formula; symmetry; theory; result
C₆H₁₁O₅N; P1, No. 1; r2SCAN+rVV10; "field gradient Vzz (N) -2.63 ×10²¹ V/m²; field gradient's asymmetry (N) 0.97; quadrupole coupling size (N) 1.30 MHz; highest NQR line (N) 1.29 MHz"
C₁₀H₈N₂O₂S₂Sn; P1̄, No. 2; r2SCAN+rVV10; "field gradient Vzz (Sn) -24.3 ×10²¹ V/m²; field gradient's asymmetry (Sn) 0.51"
Ca₂Co₃Rh₂B₄; Fmmm, No. 69; r2SCAN; "field gradient Vzz (Ca) -3.30 ×10²¹ V/m²; field gradient's asymmetry (Ca) 0.88; quadrupole coupling size (Ca) 3.26 MHz; highest NQR line (Ca) 0.640 MHz; field gradient Vzz (Rh) 6.32 ×10²¹ V/m²; field gradient's asymmetry (Rh) 0.14"
Li₂CdW₂O₈; P1̄, No. 2; r2SCAN; "field gradient Vzz (W) 26.7 ×10²¹ V/m²; field gradient's asymmetry (W) 0.52"
Y₂Cu; C2/m, No. 12; r2SCAN; "field gradient Vzz (Cu) -4.68 ×10²¹ V/m²; field gradient's asymmetry (Cu) 0.41; quadrupole coupling size (Cu) 24.9 MHz; highest NQR line (Cu) 12.8 MHz"
C₆H₆KNaO₇; P1̄, No. 2; r2SCAN+rVV10; "field gradient Vzz (K) -1.48 ×10²¹ V/m²; field gradient's asymmetry (K) 0.70; quadrupole coupling size (K) 2.15 MHz; highest NQR line (K) 1.16 MHz; field gradient Vzz (Na) -0.70 ×10²¹ V/m²; field gradient's asymmetry (Na) 0.68"
U₂PtAl₃; P6₃/mmc, No. 194; r2SCAN; "field gradient Vzz (Al) 1.83 ×10²¹ V/m²; field gradient's asymmetry (Al) 0.20; quadrupole coupling size (Al) 6.49 MHz; highest NQR line (Al) 1.93 MHz"
ordered Na₀.₅Li₁.₅RhO₃; C2/m, No. 12; r2SCAN; "field gradient Vzz (Na) -0.53 ×10²¹ V/m²; field gradient's asymmetry (Na) 0.71; quadrupole coupling size (Na) 1.34 MHz; highest NQR line (Na) 0.727 MHz; field gradient Vzz (Rh) -10.9 ×10²¹ V/m²; field gradient's asymmetry (Rh) 0.28"